DFT results

## (SeOF$_3$)(AsF$_6$) (Pnma, #62)
HSE06 results
calculated band gap: 4.60 eV

## cubic rubidium hexaiodostannate
AFQMC on cohesion (with the RPA's size correction) results
cohesive energy by AFQMC: 2.53 eV per atom
share of the cohesive energy that comes from correlation: 45 %